C-decorated Σ9 (221)[1-10] symmetric tilt grain boundary in fcc Cu, interstitial impurity, 2.61 impurity atoms per nm² / LAK + Landauer transport (remark: the same calculation in r2SCAN missed its lab check on pure metals' clean boundaries) / specific resistance added to the clean boundary's 0.172 fΩ m² / specific resistance 0.425 fΩ m² / mean electron reflection probability 32.6 % / Landauer conductance per area 0.7670 ×10¹⁵ S/m²